DFT results

1. MgBe2Zn2S5 (#160), R3m chemical order, 10% hetero-pairs: hybrid DFT (HSE06) volumetric mass density 3.057 g cm⁻³, average distance from each atom to its closest neighbor 2.219 Å, lattice constant a 3.697 Å, lattice parameter c 91.81 Å
2. CsHF2 (cesium hydrogen difluoride) (#194): HSE06+BSE exciton binding energy (lowest direct state) 2.150 eV, lowest bright exciton energy 6.239 eV, n at 589 nm including e–h interaction 1.413
3. Zr3TiC2Sn2 (#156), uniaxially strained by +3.6% along [11-20], zero transverse strain: mTASK calculated energy gap 0.00 eV
4. Zn6STe5 (#156), (10-10)-plane biaxial strain: +1.5%: DFT (r2SCAN) energy relative to the unstrained structure 3.633 meV per atom, avg. in-plane stress (+ = tension) 1.467 GPa
5. CuPbSeF (#129): DFT (r2SCAN) C13 57.96 GPa, C33 81.48 GPa, C44 21.42 GPa, ν (Hill average) 0.360, polycrystalline longitudinal sound velocity 3.465 km s⁻¹, polycrystalline transverse sound velocity 1.622 km s⁻¹
6. Al3B2Sb5 (#119): DFT (LDA) calculated energy gap 0.16 eV
7. AlBN2 (#115), (110)-plane biaxial strain: -1.5%: DFT (PBEsol) min. optical phonon freq. at Γ (imag. as negative) 229.5 cm-1, average high-frequency dielectric constant 4.783, isotropically averaged refractive index n(λ → ∞) 2.187
8. WMoAuAl5 (#25): WC formation enthalpy -0.27 eV per atom
9. Pb3Cd5S8 (#156): DFT (r2SCAN) average volume per atom 28.7 Å3/atom
10. BaLaTi2N5 (#123), uniaxial strain ε = +1% along [001]: DFT (PBEsol) reflectivity at 589 nm 28.61 %, index of refraction at 589 nm 2.933, k at 589 nm 0.982, index of refraction at 193 nm 2.028, k at 193 nm 1.221
11. MgCd4S4Te (#119): WC (remark: doubtful: it includes the strain energy of another functional's geometry) formation enthalpy -0.70 eV per atom
12. NbSnS4 (#12): r2SCAN+D3(BJ) average volume per atom 21.7 Å3/atom
13. Ga4N2AsSb (#156): LAK formation enthalpy -0.13 eV per atom
14. C6H9GaF3NO (#14): SevenNet-l3i5+D3(BJ) (machine-learned potential) Voigt–Reuss–Hill shear modulus 5.98 GPa, Young's modulus E in the Hill approximation 15.18 GPa, ν (Hill average) 0.270
15. Ti2FeCo2 (#71), uniaxial strain ε = +2% along [001]: SevenNet-l3i5 (machine-learned potential) average volume per atom 13.7 Å3/atom
16. AgZn2GaO4 (#121): hybrid DFT (HSE06) lattice constant a 4.845 Å, lattice parameter c 8.704 Å, volumetric mass density 6.051 g cm⁻³, average distance from each atom to its closest neighbor 1.947 Å, shortest O nearest-neighbour distance 1.851 Å, maximum distance from O to its first-shell neighbors 2.005 Å